Calculated properties

- MgPdAl (Pnma): r²SCAN plasma energy ħω_p 5.61 eV, √⟨v_F²⟩ 7.85 ×10⁵ m/s, λ × ρ$_{0}$ 13.0 ×10⁻¹⁶ Ω m², ω$_{p}$,min 4.76 eV, maximum Drude plasma frequency 6.51 eV, product of resistivity and electron mean free path along the most favourable axis 9.56 ×10⁻¹⁶ Ω m²
- Zn$_{3}$AgCa$_{3}$ (C2/m, #12): r²SCAN plasma energy ħω_p 3.94 eV, √⟨v_F²⟩ 4.67 ×10⁵ m/s, λ × ρ$_{0}$ 16.2 ×10⁻¹⁶ Ω m², ω$_{p}$,min 2.88 eV, maximum Drude plasma frequency 4.44 eV, product of resistivity and electron mean free path along the most favourable axis 12.8 ×10⁻¹⁶ Ω m²
- SnIn$_{2}$Ag$_{9}$ (P4/mmm, #123): r²SCAN plasma energy ħω_p 7.39 eV, √⟨v_F²⟩ 11.6 ×10⁵ m/s, λ × ρ$_{0}$ 10.9 ×10⁻¹⁶ Ω m², ω$_{p}$,min 7.13 eV, maximum Drude plasma frequency 7.52 eV, product of resistivity and electron mean free path along the most favourable axis 10.4 ×10⁻¹⁶ Ω m²
- In$_{5}$ZnLa (P4/mmm, #123): r²SCAN plasma energy ħω_p 5.58 eV, √⟨v_F²⟩ 9.15 ×10⁵ m/s, λ × ρ$_{0}$ 15.6 ×10⁻¹⁶ Ω m², ω$_{p}$,min 5.41 eV, maximum Drude plasma frequency 5.66 eV, product of resistivity and electron mean free path along the most favourable axis 14.9 ×10⁻¹⁶ Ω m²